First-principles data

the reaction cyclo[C(CH(CH3)2)CH(O)CHC(CH3)CHCH]* → cymene* + O* on Ru(0001), cymene: p-cymene by r²SCAN+rVV10//rev-vdW-DF2 (remark: the same calculation in rev-vdW-DF2 missed its lab check) → E_TS − E_IS, with the adsorbed reactant as initial state 0.64 eV
Al(CH3)Br2* → Al(CH3)Br* + Br* on Mo(111) by r²SCAN+rVV10//rev-vdW-DF2 (remark: the same calculation in rev-vdW-DF2 missed its lab check) → E_TS − E_IS, with the adsorbed reactant as initial state 0.23 eV, energy of the activated complex relative to the reactant in the gas phase -3.98 eV
Ir(C2H4)Cl2* → IrCl2* + C2H4* on Ir(111) by optB88-vdW//rev-vdW-DF2 (remark: the same calculation in rev-vdW-DF2 missed its lab check) → E_TS − E_IS, with the adsorbed reactant as initial state 0.47 eV
the reaction CHNH2* → NH2* + CH* on Rh(111) by r²SCAN+rVV10//rev-vdW-DF2 (remark: the same calculation in rev-vdW-DF2 missed its lab check; the slab's lower magnetic state isn't used) → E_TS − E_IS, with the adsorbed reactant as initial state 1.08 eV